First-principles data

SrPbTi₂O₆ (strontium lead titanium oxide) (space group P4/mmm), [001] axis strained uniaxially by -3%
functional: GGA-PBE
calculated smallest direct gap: 2.011 eV

rock-salt KBr (space group Fm-3m)
functional: HSE06@PBE
calculated smallest direct gap: 5.586 eV
experiment: band gap = 7.4 eV (rock salt, mostly low-temperature values)

ordered AlP₀.₅As₀.₅ (space group R3m), under biaxial strain of +1% in the (0001) plane, other dimensions fixed
functional: r²SCAN
calculated smallest direct gap: 2.620 eV

Ag2TaNbO6 (space group R3)
functional: PBE0@PBE
calculated smallest direct gap: 4.464 eV

Li₄ZrS₃O (space group Cmc2₁), uniaxial [100] strain of +1.6%, laterally clamped
functional: HSE06@PBE
calculated smallest direct gap: 3.846 eV

GaS (gallium(II) sulfide), two-dimensional (2D) nanosheet, uniaxial ε = +1.6% along the shortest lattice translation
functional: GGA-PBEsol
calculated smallest direct gap: 2.496 eV

BiIn2SbTe6, sheet, +2% uniaxial strain along a shortest lattice vector, other dimensions held
functional: HSEsol
remark: doubtful: the step to a band edge, which was taken from another method's bands, may not hold here
calculated smallest direct gap: 0.374 eV

LiSe₂O₂Cl (space group Imm2)
functional: HSE06@PBE
calculated smallest direct gap: 1.923 eV

ordered GaTe₀.₁₂₅Se₀.₈₇₅ (space group P3m1), uniaxial [112̄0] strain of +1.5%, laterally clamped
functional: PBE+D3(BJ)
calculated smallest direct gap: 0.444 eV

ordered CdSe₀.₄Te₀.₆ (space group Cm)
functional: HSE06@PBE
calculated smallest direct gap: 1.071 eV

Mg3ZnO4 (space group P4/mmm)
functional: HSE03
calculated smallest direct gap: 5.093 eV

BSb (boron antimonide), two-dimensional (2D) nanosheet
functional: HSE06@PBE
calculated smallest direct gap: 0.597 eV

LuF3 (space group P-3m1), -2.4% uniaxial strain along [0001]
functional: PBE+D3
calculated smallest direct gap: 6.920 eV

antifluorite rubidium sulphide
functional: GW (G0W0@PBE)
calculated smallest direct gap: 4.089 eV

NaCl-type sodium hydride
functional: GGA-PBE
calculated smallest direct gap: 4.676 eV

Ga3AlAs4 (space group Amm2), at 8 GPa
functional: GW (G0W0@PBE)
calculated smallest direct gap: 1.758 eV
experiment: Ga0.75Al0.25As (alloy, F-43m): band gap = 1.81 eV (film, 300 K, direct, reflectivity)